{"compound": "(101) face of α-cristobalite (SiO2) bearing 4.9 single silanols (≡Si–OH) per square nanometre", "system": "reaction O-H* + SiMe(OMe)3 + MeNH2 → O-SiMe(OMe)2* + MeOH + MeNH2 (first ligand exchange), lateral cell size 1.63 nm²", "method": "r2SCAN+rVV10", "remark": "this method missed its lab check on barriers", "activation barrier (from the adsorbed state) [eV]": 0.58, "transition-state energy (relative to the separated reactants) [eV]": -1.28, "reverse barrier (from the adsorbed products) [eV]": 0.50, "overall barrier (largest rise from any state to a later one, desorption included) [eV]": 1.27}
{"compound": "hydroxylated β-Ga2O3(010), with 5.8 terminal OH and 5.8 bridging OH per nm²", "system": "reaction O-H* + In(NMe2)3 → O-In(NMe2)2* + HNMe2 (first ligand exchange), 1.37 nm² cell", "method": "HSE06-D3(BJ)//r2SCAN+rVV10", "remark": "r2SCAN+rVV10 missed its lab check on barriers; a barrierless path may exist; a more strongly bound state lies off this path", "activation barrier (from the adsorbed state) [eV]": 0.34}
{"compound": "non-crystalline Na2Si2O5", "system": "reaction Na-O + NH3 → Na-NH2 + H-O of one molecule with one Na-O bond, at one typical 2.28 Å bond of the attacked NaO5 unit, leaving-group O attached to 1 Si and 3 Na, its other bonds at 86°, 99° and 134° to this one", "method": "r2SCAN+rVV10", "remark": "barely checked against measurements; a learned potential made the glass; other bonds change too; probably about 0.2 eV too low, to judge by coupled cluster on molecules; the search is unsure in glasses with a metal; includes the molecule's move from another atom, where it may react more easily", "activation barrier (from the molecule's lowest state beside the bond) [eV]": 1.58}
{"compound": "monoclinic-phase ZrO2(-111) after hydroxylation, with 2.3 nm⁻² terminal OH, 2.3 nm⁻² bridging OH and 2.3 nm⁻² H2O", "system": "etch step *Zr + *OH + HF(g) + NH3(g) → *Zr-F + H2O(g) + NH3(g) (HF turning OH into H2O, with NH3 as the proton's relay), 1.33 nm² slab model", "method": "HSE06-D3(BJ)//r2SCAN+rVV10", "remark": "not checked against measurements; a higher saddle may lie on the way; the saddle covers only a later part of the step", "activation barrier (from the adsorbed state) [eV]": 0.12, "transition-state energy (relative to the separated reactants) [eV]": -1.98}
{"compound": "non-crystalline Al2SiO5", "system": "reaction Al-O + H2 → Al-H + H-O of one molecule with one Al-O bond, at the bond with the lowest TS energy found", "method": "rev-vdW-DF2 on r2SCAN+rVV10 geometries", "remark": "barely checked against measurements; a learned potential made the glass; probably about 0.2 eV too low, to judge by coupled cluster on molecules; the search is unsure in glasses with a metal", "activation barrier (from the molecule's lowest state beside the bond) [eV]": 0.96}
{"compound": "H-precovered AlN(000-1)", "system": "reaction GaCH3(g) + H* → GaH(CH3)* (insertion in a surface bond) at a surface N atom, three out of four top-layer atoms carry H, 1.00 nm² simulation cell", "method": "ωB97M-V//r2SCAN+rVV10", "remark": "not checked against measurements", "activation barrier (from the adsorbed state) [eV]": 1.36, "transition-state energy (relative to the separated reactants) [eV]": 0.19, "reverse barrier [eV]": 1.60}
{"compound": "otherwise clean Ge(001)-2×1", "system": "reaction Si2H5* → SiH(SiH3)* + H* (decomposition of an adsorbed fragment; the group's H moves to a surface Ge atom that is bonded to its site, and its Si atom bonds to a surface Ge atom that is bonded to its site) at neighbouring atoms of two dimers in one row (Ge-Si2H5 and Ge-H), 2.56 nm² cell", "method": "HSE06-D3(BJ)//r2SCAN+rVV10", "remark": "r2SCAN+rVV10 missed its lab check on barriers; a state with two lone dangling bonds may have a lower, spin-polarized form", "activation barrier (from the start of the path) [eV]": 0.70, "reverse barrier [eV]": 0.51}
{"compound": "Si(100)-(2×1), with one H on each dimer atom", "system": "etch step (*Si)2(*SiH)Si• + CH3Cl(g) → (*Si)2(*SiH)SiCl + CH3(g) (the dangling bond taking Cl from CH3Cl), 1.18 nm² cell", "method": "RPBE//r2SCAN+rVV10", "remark": "r2SCAN+rVV10 missed its lab check on barriers; semilocal DFT tends to lower or remove radicals' barriers", "activation barrier (from the adsorbed state) [eV]": 0.19, "transition-state energy (relative to the separated reactants) [eV]": 0.35, "reverse barrier (from the adsorbed products) [eV]": 0.62, "overall barrier (largest rise from any state to a later one, desorption included) [eV]": 0.35}